the reaction N2H4* → NH2NH* + H* on Ir(211) precovered with 12.8 F per nm², 1.09 nm² cell by RPBE//rev-vdW-DF2 (remark: the layer rearranges into a higher form than its reference, and a lower one may exist) => barrier height from the adsorbed reactant to the transition state 1.75 eV
an extra B atom in amorphous Ti35Si22N43, in one cell, at the highest saddle of the easiest endless path, with nearby atoms N 1.90, Si 1.96, Ti 2.03, Si 2.09, Ti 2.16, Ti 2.24 Å away by r2SCAN (remark: a learned potential made the glass) => q_Bader(B) -1.23 e, approximate partial atomic volume of boron 7.9 Å^3, B-induced change in total cell magnetization -0.46 μ_B, largest displacement of any host atom (here Ti) 0.56 Å
Ti(0001) with 3.4 Br per nm² on its terrace, etch step *TiBr2 + *Br → TiBr3(g) (the Ti is an adatom, and takes Br from the terrace), 1.19 nm² cell by r2SCAN+rVV10 (remark: r2SCAN+rVV10's magnetism here may be an artefact; the open-shell product is less sure) => zero-point energy correction to the reaction energy, products separated -0.02 eV
trinickel silicide (#221), indium impurity atoms dissolved, chemical-potential range limited by precipitation of the pure elements or by vacancies forming spontaneously, without other compounds as competing phases by optB86b-vdW on r2SCAN geometries (remark: the same calculation in r2SCAN missed its lab check; this route is in doubt) => activation energy for Ni-vacancy-mediated diffusion at equilibrium under Ni-rich conditions, referenced to the most stable site 3.94 eV, Si-rich equilibrium activation enthalpy of diffusion via V_Ni, with its most stable site as the zero of energy 1.60 eV
gaseous W(OMe), name: methoxotungsten by binary-encounter-Bethe (BEB) theory on G0W0 levels//ωB97X-D3(BJ) (remark: not checked against measurements; a ground state's spin is unsure) => peak value of the total electron ionisation cross-section Q_ion 12.1 Å², electron energy at the peak of the ionisation cross section 64 eV
HfO2:(La,Nb) in the polar Pca2₁ phase, on 6.25% and 6.25% of cation sites respectively, epitaxial constraint: polar phase (001), biaxial strain +2%, orientation of lowest energy for this phase, 1 SQS, Hf28La2Nb2O64 by HSE06 on r2SCAN+rVV10 geometries (remark: not checked against measurements) => theoretical band gap (counting any defect levels) 4.63 eV
alpha-Al2O3 (R-3c), Bi on Al's site, charge +1, spin 1/2, about C3 symmetry, nucleus: Al with 6 O at 1.84 to 1.98 Å, 3.23 Å from the atom with the most spin, mean of 3 alike by r2SCAN on HSE06 geometries (remark: the isotropic part lacks core polarization) => a_iso(²⁷Al) -4.83 MHz, axial part b of the aluminum-27 hyperfine interaction (A∥ = A_iso + 2b) 0.39 MHz
4H-SiC (P63mc) with Zn on 1.56% of the Si sites (7.6×10²⁰ cm⁻³), periodic array of neutral dopants, site beside 4 C (hexagonal), at the undoped r2SCAN lattice, site symmetry 3m, no spin-orbit coupling by TASK on r2SCAN geometries (remark: not checked against measurements; another form is close in energy, and other methods may prefer it) => spin magnetic moment per dopant atom 1.98 μ_B, site-projected magnetic moment of Zn 0.17 μ_B, spin magnetic moment on the atoms coordinating Zn 0.65 μ_B
underdense amorphous InGaZnO4 of density 4.75 g/cm³, O atom (of a hydroxyl; neighbours Ga at 1.96 Å (which has 4 O), In at 2.20 Å (6 O), In at 2.49 Å (6 O); H at 0.982 Å; 0.98 Å from the defect) at interstitial H (charge +1; as a hydroxyl; nearest metals Zn at 2.4 Å, Ga at 2.5 Å, Ga at 2.6 Å, In at 2.8 Å and In at 3.0 Å), spectrum broadened by 1 eV, photon energies calibrated using the experimental ZnO peak by r2SCAN with half a core hole (remark: such values missed their lab check; a learned potential made the glass; includes a lasting rearrangement of the glass) => oxygen K-edge XAS onset (0.25 Mb cross-section threshold) 533.36 eV, centre of gravity of the oxygen K-edge X-ray absorption spectrum over 528–548 eV 540.16 eV, O K-edge XAS peak position (only peak) 539.4 eV
antipolar orthorhombic Pbca ZrO2, +1% biaxial strain relative to the polar phase's (101) plane, lowest-energy orientation for this phase by r2SCAN (remark: not checked against measurements) => ΔE relative to the polar Pca2_1 film -5.4 meV per formula unit
wurtzite GaN (P63mc), Ca on Ga's site next to interstitial F, charge -1, spin 1/2, about C1 symmetry, nucleus: Ca with 1 F at 2.19 Å and 4 N at 2.22 to 2.40 Å, part of the defect, 2.4 Å from the atom with the most spin by HSE06 => Voronoi spin population of the atom 0.031 electrons, s-orbital spin population in the atom's PAW sphere 0.003 electrons, net p-electron spin within the atom's projector augmented-wave sphere 0.006 electrons, atomic d spin population ρd (PAW sphere) 0.017 electrons
the reaction Ru(CH2CHCHCH2)(CO)3* → Ru(CH2CHCHCH)(CO)3* + H* on Ru(0001) precovered with 10.1 H per nm², 1.59 nm² cell by RPBE//rev-vdW-DF2 (remark: the search may have missed a lower arrangement of the layer) => transition-state level on the energy profile, with the gas-phase reactant as zero -0.14 eV, ETS(covered) − ETS(clean), both relative to the gas phase 1.13 eV